* diamond cubic Si, Ca<sub>i</sub> center, net spin 0 μB at charge +2 and 1 μB at charge +1: r²SCAN (remark: the carrier changes its orbital on the way; depends on the cell's size; from an extrapolated curve; such barriers missed their lab check, and real ones can be far lower) classical hole capture barrier at charge +1 from the configuration coordinate diagram 1.61 eV
* the reaction N2O* → NO* + N* on Ru(0001) precovered with 1.9 (EtCp) per nm², 1.59 nm² cell: rev-vdW-DF2 (remark: this method missed its lab check on clean surfaces' barriers) energy barrier for the surface reaction from the adsorbed initial state 0.15 eV, transition-state energy relative to the separately adsorbed products 2.04 eV, transition-state energy referenced to the vapour-phase reactant -1.44 eV
* O vacancy near the interface of amorphous HfO<sub>2</sub> on single-layer MoS<sub>2</sub>, 6.1 Å into the amorphous HfO2 from interface 1, total charge +1, reaction: H in the O vacancy → the vacancy + H on a nearby anion: r2SCAN+rVV10 + transition-state theory with a kT/h prefactor (remark: one path at one site in one model; not checked against measurements) log10(k<sub>f</sub>/s⁻¹) with zero-point energy correction at 125 °C -21.7, log10(k<sub>f</sub>/s⁻¹) with zero-point energy correction at 400 °C -7.3
* gas-phase dissociative ionization e⁻ + ZrCpBr2 → ZrBr2⁺ + Cp + 2 e⁻: PBE0-D3(BJ)//ωB97X-D3(BJ) (remark: not checked against measurements) thermochemical threshold at 0 K 11.85 eV
* V_O with added N near the a-Al<sub>2</sub>O<sub>3</sub>/a-InGa<sub>3</sub>Zn<sub>2</sub>O<sub>8</sub> interface, 0.7 Å into the amorphous Al2O3 from interface 1: r²SCAN (remark: one site in one model; the glass itself may hold the carrier; includes a wider rearrangement of the stack; the same calculation in HSE06 missed its lab check) (+1/0) charge transition level above the VBM of amorphous InGa<sub>3</sub>Zn<sub>2</sub>O<sub>8</sub> 0.94 eV
* (111) surface of iridium with 25% of its fcc hollows occupied by oxygen in a 2×2 superstructure, C atom (in C10H10Co2O4; bonded to O and Co, and to Ir of the surface) of reacted dicobalt hexacarbonyl tert-butylacetylene (split into C10H10Co2O4 (on Ir), CO (on Ir and O) and CO2 (with O from the slab, with no bond to the surface)), coverage 0.98 per nm²: PBEsol ΔSCF on r2SCAN+rVV10 geometries (remark: its lab check passed, but had no case like this; other products may be lower) C 1s binding energy (referenced to the Fermi level, calibrated to one measured line) 285.74 eV
* the gas-phase dissociative electron attachment e⁻ + BMe2(OAc) → BMe2 + OAc⁻: B2GP-PLYP-D3(BJ)//ωB97X-D3(BJ) (remark: not checked against measurements) thermochemical threshold at 0 K 2.44 eV
* the aqueous equilibrium [SiO2F(OH)]²⁻ + HF ⇌ [SiO2F2]²⁻ + H2O: LC-ωPBE-D3(BJ)/SMD//B3LYP-D4 with no outer waters (remark: not checked against measurements, and ωB97M-V/SMD's mean absolute error on binding constants is 8.1 log units) log K value for the reaction at 25 °C 9.2
* H<sub>2</sub>O adsorbed on NH<sub>2</sub>/NH<sub>3</sub>-terminated AlN(0001), 3 NH<sub>2</sub> and 1 NH<sub>3</sub> per 4 top Al atoms, coverage 1.00 per nm², intact: r2SCAN+rVV10 (remark: the slab has an unscreened polarization field) shortest O-H···N hydrogen bond length, from adsorbate H to acceptor N 1.91 Å, maximum change in O–H bond length upon adsorption 0.022 Å
* gas-phase dissociative ionization e⁻ + BMe2Cl → BMeCl + CH3⁺ + 2 e⁻: B2GP-PLYP-D3(BJ)//ωB97X-D3(BJ) (remark: not checked against measurements) thermochemical threshold at 0 K 14.16 eV
* amorphous In-Ga-Zn oxide (In:Ga:Zn = 1:3:2), O atom (bonded to 1 In, 2 Ga and 1 Zn; 2.87 Å from the defect) at an O vacancy holding one H (charge -1; as H on metal; the missing O was bonded to 3 Ga and 1 Zn; nearest metals Ga at 2.0 Å, Ga at 2.2 Å, Ga at 2.4 Å, Zn at 2.4 Å and Ga at 3.0 Å): r²SCAN (remark: such values missed their lab check; a learned potential made the glass; it may ionize in a larger cell; metals trap two of the electrons, and in HSE06 such forms are almost never as stable as charge +1; includes a lasting rearrangement of the glass) ¹⁷O NMR quadrupolar coupling parameter C_Q 3.25 MHz, electric field gradient asymmetry parameter 0.88
* gas-phase reaction MgCp2(OH2) → MgCp2 + H2O: ωB97M-V//PBE0-D3(BJ) (remark: not checked against measurements) enthalpy of bond dissociation at 298 K 24.5 kJ/mol, reaction Gibbs free energy at 298 K and 1 bar -7 kJ/mol, reaction Gibbs free energy at 500 K and 1 bar -30 kJ/mol, reaction Gibbs free energy at 700 K and 1 bar -51 kJ/mol
* individual F atom on a defect-free, free-standing trigonal prismatic (1H) WS<sub>2</sub> monolayer: rev-vdW-DF2 on r2SCAN+rVV10 geometries (remark: r2SCAN+rVV10 missed the one such barrier measured; partly strain, at r2SCAN+rVV10's lattice constant) TS energy for crossing the sheet (free-atom reference) 1.75 eV, energy relative to ½ F2 (at the transition state for passing through) 2.93 eV
* amorphous InGaZnO<sub>4</sub> quenched at 270 K/ps, O atom (bonded to 1 In, 1 Ga and 1 Zn; 3.21 Å from the defect) at an O vacancy holding one H (charge -1; as H on metal; the missing O was bonded to 1 In, 1 Ga and 2 Zn; nearest metals Ga at 1.9 Å, In at 2.2 Å, Zn at 2.2 Å, Zn at 2.7 Å and Zn at 3.6 Å): HSE06 on r2SCAN geometries (remark: such values missed their lab check; a learned potential made the glass; it may ionize in a larger cell; metals trap two of the electrons, and in HSE06 such forms are almost never as stable as charge +1) ¹⁷O NMR quadrupolar coupling parameter C_Q -4.22 MHz
* dissociative electron ionisation of an isolated CoHCl<sub>2</sub> molecule giving neutral CoHCl, Cl⁺ and 2 outgoing electrons: ωB97M-V//ωB97X-D3(BJ) (remark: not checked against measurements) thermochemical threshold at 0 K 15.63 eV
* surface reaction CH<sub>3</sub>CN_ads → CH<sub>2</sub>CN_ads + H_ads on single-crystal Co(0001): r2SCAN+rVV10//rev-vdW-DF2 (remark: not checked against measurements) ΔE<sub>rxn</sub> (species adsorbed separately) 0.44 eV